Computed values

Task: estimate the B2GP-PLYP-D3(BJ)//ωB97X-D3(BJ) result for the gas-phase dissociative electron attachment e⁻ + ZnMe(SiCl3) → ZnMe + SiCl3⁻ (remark: not checked against measurements).
Answer: 0 K thermochemical threshold energy 0.23 eV